{"compound": "theta-Al2O3", "space_group": "C2/m", "system": "F on O's site next to Hf on Al's site, in its lowest form at each charge", "method": "r²SCAN", "remark": "not checked against measurements", "relaxation volume for q = -1, E_F at the VBM [Å3]": 15.2, "V_rel (q = -1, E_F = CBM) [Å3]": 8.0}
{"compound": "2H-AlN", "system": "manganese substituting for aluminum (Mn_Al), net spin 4 μB at charge 0 and 5 μB at charge -1", "method": "r²SCAN", "remark": "such values missed their lab check", "spectral width of the emission at T = 0 K (e⁻ capture, initial q = 0) [eV]": 0.58, "spectral width of the emission at T = 0 K (h⁺ capture, initial q = -1) [eV]": 0.53}
{"compound": "cubic Si", "space_group": "Fd3̄m, No. 227", "system": "perfect 60° dislocation with an interstitial Ar at its core,, Burgers vector 1/2⟨110⟩, line along ⟨110⟩, glide plane (111), core structure: glide set, with a 5/7 ring and its core atoms paired along the line, one defect per 15.4 Å of line", "method": "dielectric-dependent r²SCAN hybrid on r²SCAN geometries", "remark": "the same calculation in r2SCAN missed its lab check", "binding energy to the dislocation in charge state 0 (positive = attractive) [eV]": 4.94}
{"compound": "tetragonal Ti₂CN", "space_group": "I4₁/amd, No. 141", "system": "iron–vacancy pair moving on the titanium sublattice, an ordered alloy", "method": "PBEsol on r²SCAN geometries", "remark": "the same calculation in r2SCAN missed its lab check", "diffusion activation energy at constant vacancy concentration [eV]": 3.51}
{"compound": "vapor-phase protonolysis of Sn(N(CH₃)₂)4 with HCOOH, yielding Sn(N(CH₃)₂)3(HCOO) + HN(CH₃)₂", "method": "PW6B95-D3(BJ)//ωB97X-D3(BJ)", "298 K reaction enthalpy [kJ/mol]": -64.9}
{"compound": "the reaction Rh(MeCp)(chd)* + O* → Rh(MeCp)* + cyclo[CH(O)CH2CH2CHCHCH]* on Rh(111)", "system": "chd: 1,3-cyclohexadiene", "method": "RPBE//rev-vdW-DF2", "remark": "this method puts whole depositions too far uphill", "ΔE_rxn (species adsorbed separately) [eV]": -1.27}
{"compound": "4H-SiC", "system": "hydrogen interstitial paired with vanadium substituting for silicon, 4H polytype, charge +1, spin 1/2, on the quasi-cubic site of Si, about C1 symmetry", "method": "r²SCAN on HSE06 geometries", "total spin-up minus spin-down population of the C atoms [electrons]": 0.03, "total spin-up minus spin-down population of the H atoms [electrons]": 0.03, "total spin-up minus spin-down population of the Si atoms [electrons]": 0.05, "total spin-up minus spin-down population of the V atoms [electrons]": 0.90}
{"compound": "gaseous SiMe(OH)", "system": "name: hydroxo(methyl)silicon", "method": "G0W0@ωB97X-D3(BJ)//ωB97X-D3(BJ)", "E_B of occupied level 7 (numbered from the HOMO, degenerate levels grouped) [eV]": 18.4}